Computed values

According to r2SCAN + SOC, C9H12N4O in P-1 has a valence spin splitting of 0.00 meV, a valence spin splitting coefficient α of 0.00 eV Å, a conduction spin splitting of 0.00 meV and a conduction spin splitting coefficient α of 0.00 eV Å.

At the r2SCAN + SOC level, Ga4Se7Sn in Pc shows a valence spin splitting of 14 meV, a valence spin splitting coefficient α of 0.07 eV Å, a conduction spin splitting of 0.00 meV and a conduction spin splitting coefficient α of 0.13 eV Å.

According to r2SCAN + SOC, ordered Rb0.5K0.5Br in R-3m has a valence spin splitting of 0.00 meV, a valence spin splitting coefficient α of 0.00 eV Å, a conduction spin splitting of 0.00 meV and a conduction spin splitting coefficient α of 0.00 eV Å.

According to r2SCAN + SOC, Br4Na2Pb in Cmmm has a valence spin splitting of 0.00 meV, a valence spin splitting coefficient α of 0.00 eV Å, a conduction spin splitting of 0.00 meV and a conduction spin splitting coefficient α of 0.00 eV Å.

At the r2SCAN + SOC level, RbKSnSe3 in P-1 shows a valence spin splitting of 0.00 meV, a valence spin splitting coefficient α of 0.00 eV Å, a conduction spin splitting of 0.00 meV and a conduction spin splitting coefficient α of 0.00 eV Å.

According to r2SCAN + SOC, Cl8Na3PbTl3 in R-3m has a valence spin splitting of 0.00 meV, a valence spin splitting coefficient α of 0.00 eV Å, a conduction spin splitting of 0.00 meV and a conduction spin splitting coefficient α of 0.00 eV Å.

At the r2SCAN + SOC level, Br6KSb in P42/m shows a valence spin splitting of 0.00 meV, a valence spin splitting coefficient α of 0.00 eV Å, a conduction spin splitting of 0.00 meV and a conduction spin splitting coefficient α of 0.00 eV Å.

According to r2SCAN + SOC, Cl5ORb2Tc in I4mm has a valence spin splitting of 0.00 meV and a conduction spin splitting of 0.00 meV.

According to r2SCAN + SOC, C20H20AgF6N4P in I-4 has a valence spin splitting of 1 meV and a conduction spin splitting of 0.00 meV.

At the r2SCAN + SOC level, P8Sr5 in C2/m shows a valence spin splitting of 0.00 meV, a valence spin splitting coefficient α of 0.00 eV Å, a conduction spin splitting of 0.00 meV and a conduction spin splitting coefficient α of 0.00 eV Å.

At the r2SCAN + SOC level, GaH4K in P42/nmc shows a valence spin splitting of 0.00 meV, a valence spin splitting coefficient α of 0.00 eV Å, a conduction spin splitting of 0.00 meV and a conduction spin splitting coefficient α of 0.00 eV Å.

According to r2SCAN + SOC, C6H14F2MoN2O4 in C2/c has a valence spin splitting of 0.00 meV, a valence spin splitting coefficient α of 0.00 eV Å, a conduction spin splitting of 0.00 meV and a conduction spin splitting coefficient α of 0.00 eV Å.

According to r2SCAN + SOC, Ca2BiF in P21/c has a valence spin splitting of 0.00 meV, a valence spin splitting coefficient α of 0.00 eV Å, a conduction spin splitting of 0.00 meV and a conduction spin splitting coefficient α of 0.00 eV Å.

According to r2SCAN + SOC, BH6Rb3 in Cmc21 has a valence spin splitting of 0.00 meV and a conduction spin splitting of 0.00 meV.

According to r2SCAN + SOC, Cs3Pb2CdBr9 in P-3m1 has a valence spin splitting of 0.00 meV, a valence spin splitting coefficient α of 0.00 eV Å, a conduction spin splitting of 0.00 meV and a conduction spin splitting coefficient α of 0.00 eV Å.

According to r2SCAN + SOC, Cl8Cs2Th in C2/m has a valence spin splitting of 0.00 meV, a valence spin splitting coefficient α of 0.00 eV Å, a conduction spin splitting of 0.00 meV and a conduction spin splitting coefficient α of 0.00 eV Å.

At the r2SCAN + SOC level, AsAuBr6Tl2 in P1 shows a valence spin splitting of 43 meV, a conduction spin splitting of 7 meV and a conduction spin splitting coefficient α of 0.24 eV Å.

At the r2SCAN + SOC level, ordered ZnGe0.5Si0.5N2 in I-4 shows a valence spin splitting of 10 meV and a conduction spin splitting of 0.00 meV.

At the r2SCAN + SOC level, BiLi2S3 in P-1 shows a valence spin splitting of 0.00 meV, a valence spin splitting coefficient α of 0.00 eV Å, a conduction spin splitting of 0.00 meV and a conduction spin splitting coefficient α of 0.00 eV Å.

At the r2SCAN + SOC level, H6MnNaSr2 in Fm-3m shows a valence spin splitting of 0.00 meV, a valence spin splitting coefficient α of 0.00 eV Å, a conduction spin splitting of 0.00 meV and a conduction spin splitting coefficient α of 0.00 eV Å.

According to r2SCAN + SOC, FrNiPS4 in I4/mcm has a valence spin splitting of 0.00 meV, a valence spin splitting coefficient α of 0.00 eV Å, a conduction spin splitting of 0.00 meV and a conduction spin splitting coefficient α of 0.00 eV Å.

According to r2SCAN + SOC, Ba7H12I2 in P-6 has a valence spin splitting of 0.00 meV and a conduction spin splitting of 3 meV.

According to r2SCAN + SOC, Cd2Cl9Rb3Sr in P-3m1 has a valence spin splitting of 0.00 meV, a valence spin splitting coefficient α of 0.00 eV Å, a conduction spin splitting of 0.00 meV and a conduction spin splitting coefficient α of 0.00 eV Å.

According to r2SCAN + SOC, Cd6Sb12Sr11 in C2/m has a valence spin splitting of 0.00 meV, a valence spin splitting coefficient α of 0.00 eV Å, a conduction spin splitting of 0.00 meV and a conduction spin splitting coefficient α of 0.00 eV Å.